Calculated properties

Sn2ScKO6 (Pmm2) / MACE-MPA-0 (machine-learned potential) / lowest Γ-point phonon frequency excluding acoustic modes (imaginary reported as negative): -75.48 cm-1
GaAl2P2As (P3m1) / PBEsol / lowest Γ-point phonon frequency excluding acoustic modes (imaginary reported as negative): 67.68 cm-1 / ⟨ε∞⟩: 9.562 / static refractive index n(0) averaged over directions: 3.092
B1 ZrN, uniaxially strained by -0.75% along [001] / optB88-vdW / lowest Γ-point phonon frequency excluding acoustic modes (imaginary reported as negative): 474.9 cm-1
spinel Cr2MgS4, lattice parameters set to CdCr2S4 values / MACE-MPA-0 (machine-learned potential) / lowest Γ-point phonon frequency excluding acoustic modes (imaginary reported as negative): 118.6 cm-1
rock salt SiC, (001) plane strained biaxially by +3%, remaining dimensions unchanged / non-SCC DFTB (tight binding) / lowest Γ-point phonon frequency excluding acoustic modes (imaginary reported as negative): 505.7 cm-1
NbNO (I4_1md), external pressure of 8 GPa / PBE / lowest Γ-point phonon frequency excluding acoustic modes (imaginary reported as negative): 89.60 cm-1 / ⟨ε∞⟩: 8.970 / static refractive index n(0) averaged over directions: 2.995
SnSiGe2 (P-4m2), uniaxially strained by +2.4% along [001] / PBE / lowest Γ-point phonon frequency excluding acoustic modes (imaginary reported as negative): 48.34 cm-1
antifluorite SnK2Cl6, biaxially strained by +0.75% in the (001) plane / PET-MAD-S 1.6 (machine-learned potential) / lowest Γ-point phonon frequency excluding acoustic modes (imaginary reported as negative): -44.28 cm-1
chalcopyrite GaLiTe2 / PET-OMat-S+D3(BJ) (machine-learned potential) / lowest Γ-point phonon frequency excluding acoustic modes (imaginary reported as negative): 45.06 cm-1
Heusler Ru2MnGe / r²SCAN (remark: not the ground state) / lowest Γ-point phonon frequency excluding acoustic modes (imaginary reported as negative): 193.2 cm-1
InAlN2 (R3m) / PBEsol / lowest Γ-point phonon frequency excluding acoustic modes (imaginary reported as negative): 139.3 cm-1
HfSi5N8 (I-4) / MACE-MPA-0 (machine-learned potential) / lowest Γ-point phonon frequency excluding acoustic modes (imaginary reported as negative): 45.49 cm-1
SrAuSi3 (I4mm), +1.5% biaxial strain in the (001) plane / PBEsol / lowest Γ-point phonon frequency excluding acoustic modes (imaginary reported as negative): 100.9 cm-1
Cd5S2Se2Te (I-4m2), uniaxially strained by -3% along [001] / Stillinger-Weber (force field) / lowest Γ-point phonon frequency excluding acoustic modes (imaginary reported as negative): 54.20 cm-1
FeMnBi2O6 (R3) / MACE-MPA-0 (machine-learned potential) / lowest Γ-point phonon frequency excluding acoustic modes (imaginary reported as negative): -182.0 cm-1
AlBNP (P3m1) / PET-OMat-S (machine-learned potential) / lowest Γ-point phonon frequency excluding acoustic modes (imaginary reported as negative): 170.4 cm-1
Ag3Al5 (Amm2) / PET-OMat-S (machine-learned potential) / lowest Γ-point phonon frequency excluding acoustic modes (imaginary reported as negative): 64.78 cm-1
MnB2 (P6/mmm), -1.2% biaxial strain in the (11-20) plane / MACE-MPA-0 (machine-learned potential) (remark: not the ground state) / lowest Γ-point phonon frequency excluding acoustic modes (imaginary reported as negative): 386.5 cm-1
AlPtMo6 (Pm-3) / PBEsol / lowest Γ-point phonon frequency excluding acoustic modes (imaginary reported as negative): 125.9 cm-1
LaSi2 (P6/mmm), lattice parameters set to LaGa2 values / PET-OMat-S (machine-learned potential) / lowest Γ-point phonon frequency excluding acoustic modes (imaginary reported as negative): 94.21 cm-1
WGeSi (I4mm) / MACE-MPA-0 (machine-learned potential) / lowest Γ-point phonon frequency excluding acoustic modes (imaginary reported as negative): 151.1 cm-1
layered perovskite MoSr2O4 (I4/mmm) / r²SCAN / lowest Γ-point phonon frequency excluding acoustic modes (imaginary reported as negative): 106.9 cm-1
V3NbO8 (Cmmm) / SevenNet-l3i5 (machine-learned potential) / lowest Γ-point phonon frequency excluding acoustic modes (imaginary reported as negative): -73.41 cm-1
Ga5BP6 (Cm) / GFN1-xTB (tight binding) / lowest Γ-point phonon frequency excluding acoustic modes (imaginary reported as negative): 76.68 cm-1